A C atom (in C2H5Zn; bonded to 3 H and C) of the adsorbed product of the step N-H* + ZnEt2 → N-ZnEt* + C2H6 on NH-terminated TiN(111) (1 ML of NH on the sites of the next N layer) (coverage 1.08 × 10¹⁴ cm⁻²) was studied in PBEsol ΔSCF on r²SCAN+rVV10 geometries (remark: not checked against measurements; an idealized termination; the product may have lower forms; the hole is probably overscreened in this small cell), where its core-level C 1s binding-energy shift (relative to C bonded to 3 H and C in gaseous ZnEt2, after adding the adsorbate-free surface's work function) equals -2.11 eV.
Within hybrid DFT (HSE06), Se-for-anion substituted Pca21 Hf0.5Zr0.5O2, 6.25% of the anion sites (unstressed, one Hf16Zr16O60Se4 special quasi-random structure, single-domain, long axis labelled 1, positive 3 along the polarization relative to the fluorite parent phase) (remark: not checked against measurements) is found to have an elastic constant C44 of 50 GPa, an elastic constant C55 of 74 GPa and an elastic constant C66 of 96 GPa.
Within r²SCAN ΔSCF, a beryllium–vacancy defect pair (Be_Al–V_N) in AlN (aluminium nitride) (charge 0, atom: Be with 3 N at 1.71 Å, part of the defect) (remark: such values missed their lab check, which had only other elements; functionals differ on Be's initial-state shifts) is found to have an initial-state part of the Be 1s shift (relative to Be on Al's site at charge -1) of 0.50 eV and a final-state (screening) part of the Be 1s shift (relative to Be on Al's site at charge -1) of 0.19 eV.
An ordered monolayer of the carboxylic acid C13H23F3O2 (R-COOH → RCOO* + H*, R = 12,12,12-trifluorododecyl, H* on a surface anion) on bare anatase TiO2(101) (3.88 molecules per nm², 3 per cell) was studied in BEEF-vdW on rev-vdW-DF2 geometries (remark: this kind of calculation missed its lab check; such changes were mostly too negative; protons moved, so the layer isn't quite the equation's product), where its change in work function on coating (the step in the vacuum level, with no band bending) equals -0.21 eV.
the reaction CH3C* → CH2C* + H* on Si/Ti-terminated Ti5Si3(0001) was studied in rev-vdW-DF2 (remark: not checked against measurements; the program warned about an electronic state; an adsorbed atom has sunk below the surface), where its reaction energy (each species adsorbed separately) equals -0.97 eV.
Within ωB97M-V//ωB97X-D3(BJ), SiH2I2 + CF3 → SiHI2 + CHF3 (abstraction, gas phase) is found to have a reaction enthalpy at 298 K of -78.4 kJ/mol, a Gibbs energy of reaction at 100 °C and 1 bar of -79.9 kJ/mol, a Gibbs energy of reaction at 200 °C and 1 bar of -80.2 kJ/mol, a Gibbs energy of reaction at 300 °C and 1 bar of -80.3 kJ/mol and a Gibbs energy of reaction at 400 °C and 1 bar of -80.4 kJ/mol.
The reaction O-H* + O-Co(iPr-amd)* → (O)2Co* + HiPr-amd (later ligand exchange; following O-H* + Co(iPr-amd)2 → O-Co(iPr-amd)* + HiPr-amd; the grafted Co is bonded to one O of the surface; iPr-amd = N,N'-diisopropylacetamidinato) on amorphous SiO2 with 4.1 OH per nm² (1.45 nm² cell) was studied in transition-state theory on RPBE//r²SCAN+rVV10 (remark: r2SCAN+rVV10 missed its lab check on barriers; a spin crossing wasn't calculated; may be largely strain; one patch of a glass that a learned potential made; the products lie above the transition state; the reference surface isn't in its lowest form), where its log10 of the rate constant of crossing the barrier in s⁻¹ (from the start of the path, 100 °C) equals 11.9, its log10 of the rate constant of crossing the barrier in s⁻¹ (from the start of the path, 200 °C) equals 12.0, its log10 of the rate constant of crossing the barrier in s⁻¹ (from the start of the path, 300 °C) equals 12.1 and its log10 of the rate constant of crossing the barrier in s⁻¹ (from the start of the path, 400 °C) equals 12.1.
Within PBE0-D3(BJ)//ωB97X-D3(BJ), the gas-phase dissociative ionization e⁻ + La(NH2)(NEtMe)2 → La(NEtMe)2⁺ (rearranged) + NH2 + 2 e⁻ (remark: not checked against measurements) is found to have a thermochemical threshold energy at 0 K of 8.33 eV.
Within r²SCAN molecular dynamics, the recoil ejection of P from the surface of bare InP(110) (kick 50° from the outward normal at a random open azimuth to the P atom, which has 3 P-In bonds to the surface and lies 0.01 Å below the highest atom, 1.47 nm² cell at 0 K) (remark: not checked against measurements; it probably has to squeeze past another atom; from the kinematics of one elastic head-on hit from behind, so not a sputtering threshold) is found to have a minimum He ion energy to give the threshold recoil of 16.7 eV, a minimum Ne ion energy to give the threshold recoil of 7.10 eV, a minimum Ar ion energy to give the threshold recoil of 6.90 eV, a minimum Kr ion energy to give the threshold recoil of 8.61 eV, a minimum Xe ion energy to give the threshold recoil of 11.0 eV and a minimum electron energy to give the threshold recoil of 88.2 keV.
Within HISS, an N vacancy with added H near the Al2O3/GaN(0001) interface (interface 1 (Al2O3 on Ga-polar GaN(0001)), 4.1 Å into the GaN) (remark: one site in one model; shallow levels aren't counted; the passivant doesn't stay bonded at the defect; its depth differs with its charge) is found to have a stable charge with the Fermi level at the VBM of GaN of 4 e and a stable charge with the Fermi level at the CBM of GaN of 0.00 e.
vacancy-compensated Be-doped ZrO2 (monoclinic, P21/c) with 3.12% Be on cation sites and 1.56% vacancies on O sites (lattice-matched to the polar phase's (001) plane under -2% biaxial strain, own minimum-energy orientation, cation disorder from a single Zr31BeO63 SQS) was studied in r²SCAN+rVV10 (remark: not checked against measurements), where its energy relative to the polar Pca21 film equals -44.0 meV per formula unit.
Within RPBE//rev-vdW-DF2, the dissociation of adsorbed CH3OH into adsorbed CH2OH and H on Cl-precovered Mo(321) (7.2 Cl atoms per nm²) (surface cell area 1.11 nm²) is found to have an activation barrier from the adsorbed reactant of 1.46 eV, a reverse activation barrier from the separately adsorbed products of 1.03 eV, an energy of the transition state relative to the gas-phase reactant of 1.34 eV and an energy of the transition state less that on the clean surface, both relative to the gas of 0.96 eV.
Within HSE06 on r²SCAN geometries, an O atom (bonded to 2 In and 1 Ga at 1.82 to 2.19 Å) in amorphous multicomponent oxide with In, Ga and Zn cations in a mole ratio of 5:1:3 (sample 5, generated by quenching, no defect introduced) (remark: such values missed their lab check; a learned potential made the glass) is found to have a quadrupole coupling C_Q of ¹⁷O of 2.93 MHz.
Within RPBE on rescaled r²SCAN geometries, a free-standing (100) slab, 0.8 nm thick, of AuAl2 (purple gold) (Fm-3m, cubic) (conduction along [001] at 300 K, 5 layers of atoms, each face ending in aluminum) (remark: not checked against measurements) is found to have a ballistic conductance per width of 10.3 G₀/nm, a ballistic conductance per cross-sectional area of 0.984 ×10¹⁵ S/m², a ratio to the bulk's ballistic conductance per area of 1.35 and a ratio to the bulk's conductivity (at the same constant relaxation time) of 1.00.
Ruddlesden-Popper Ba5Zr4O13 (stress-free) was studied in DFT (LDA) (remark: not checked against measurements), where its energy relative to 4 perovskite BaZrO3 + 1 rock-salt BaO equals -190.8 meV per formula unit.
Within LC-ωPBE-D3(BJ)/SMD//B3LYP-D4, acid hydrolysis of the Ge–O bond in Ge(OH)3-OSiH3 (a cluster model of SiGe oxide) with aqueous H3O⁺ (explicit solvation by 4 further H2O, 1 mol dm⁻³ etchant, by an associative mechanism) (remark: this method missed its lab check; probably too high, as the hydronium must stay beside the bond) is found to have a Gibbs energy barrier at 25 °C (largest rise from the reactants or any minimum reached first) of 58.0 kJ/mol and a log10 of the Eyring rate per bond in s⁻¹ (25 °C, 1 mol/L of etchant) of 2.6.
The recoil ejection of N from the surface of GaN(0001) covered with ¾ Cl per top-layer Ga (PKA: N with 4 N–Ga bonds to the surface, depth from topmost atom: 2.76 Å, direction: outward normal, cell: 1.05 nm², temperature: 0 K) was studied in r²SCAN molecular dynamics (remark: not checked against measurements; it probably has to squeeze past another atom; from the kinematics of one elastic head-on hit from behind, so not a sputtering threshold), where its minimum He ion energy to give the threshold recoil equals 17.5 eV, its minimum Ne ion energy to give the threshold recoil equals 12.5 eV, its minimum Ar ion energy to give the threshold recoil equals 15.8 eV, its minimum Kr ion energy to give the threshold recoil equals 24.7 eV, its minimum Xe ion energy to give the threshold recoil equals 34.8 eV and its minimum electron energy to give the threshold recoil equals 72.2 keV.
heavily doped CdTe (F-43m) with 6.25% substitution of Te by Br ([Br] = 9.0×10²⁰ cm⁻³) (periodically repeated neutral impurity, at the pure host's r2SCAN+rVV10 lattice constants, SOC not included) was studied in TASK on r²SCAN geometries (remark: not checked against measurements), where its band velocity relative to the undoped band's (corrected for the array's band folding, at the Fermi surface) equals 0.99, its spectral weight kept by the unfolded band (at the Fermi surface) equals 79 %, its share of the band on Br (at the Fermi surface) equals 3.2 % and its share of the band on the replaced atom before doping (at the Fermi surface) equals 2.7 %.
Within RPBE//rev-vdW-DF2, Si(CH3)2(OC(CF3)(CHC(CF3)(O))) on Cu(111) (remark: the same calculation in rev-vdW-DF2 missed its lab check) is found to have a formation energy (against CH4(g), SiH4(g), H2O(g), HF(g) and H2(g)) of 13.39 eV.
a freestanding Hf0.5Zr0.5O2 membrane with (100) faces and 6 cation layers, derived from the polar oIII polymorph (Pca2_1) (polar axis along c, alternating Hf and Zr planes, 2 HCl adsorbed per 26 Å² surface cell on each side) was studied in one-shot HSE06 on r²SCAN+rVV10 orbitals and geometries (remark: not checked against measurements; the bare film is only metastable), where its energy change from the bare film (per HCl taken up, negative if favorable) equals -1.124 eV.
A Ga atom (bonded to 4 O; to 5 O without the defect; 2.08 Å from the defect) at an O vacancy with one H 5.5 Å away (charge +1; as H on metal; the missing O was bonded to 1 In and 2 Ga; the metals nearest to the vacant site are Ga at 1.8 Å, Ga at 2.1 Å, In at 2.3 Å, Ga at 2.8 Å and Ga at 3.3 Å) in amorphous multicomponent oxide with In, Ga and Zn cations in a mole ratio of 2:3:1 was studied in DFT (r2SCAN) (remark: such values missed their lab check; a learned potential made the glass), where its quadrupole coupling C_Q of ⁷¹Ga equals -18.1 MHz and its field-gradient asymmetry η equals 0.77.
Within r²SCAN + Landauer transport, Mg at the Σ7 (321)[-111] symmetric tilt grain boundary in fcc Ir (substituting for Ir, 1.21 solute atoms per nm²) (remark: this method missed its lab check on pure metals' clean boundaries; may not be converged) is found to have a specific resistance added to the clean boundary's of 0.034 fΩ m², a specific resistance of 0.789 fΩ m², a mean electron reflection probability of 61.2 % and a Landauer conductance per area of 0.7764 ×10¹⁵ S/m².
Within r²SCAN+rVV10, SiMeCl3 adsorbed on bare monoclinic ZrO2(-111) (adsorbed as the whole molecule, 0.75 per square nanometre) (remark: at best metastable, as a reacted form is lower in r2SCAN+rVV10) is found to have a deformation energy of the surface of 1.00 eV, a deformation energy of the adsorbate of 2.24 eV, an interaction energy of the deformed adsorbate and surface of -4.70 eV and a nonlocal dispersion term of the adsorption energy of -0.50 eV.
Within HSE06-D3(BJ)//r²SCAN+rVV10 with a ωB97M-V cluster correction, the reaction Si-H* + BEt3 → Si-BEt2* + C2H6 (ligand exchange on a hydrogen-ended surface) on Si(100)-2×1 slab with the dangling bond of every dimer atom saturated by one H (1.18 nm² supercell) (remark: not checked against measurements) is found to have an activation barrier (from the adsorbed state) of 1.12 eV, a transition-state energy (relative to the separated reactants) of 0.57 eV, a reverse barrier (from the adsorbed products) of 1.06 eV and an overall barrier (largest rise from any state to a later one, desorption included) of 1.12 eV.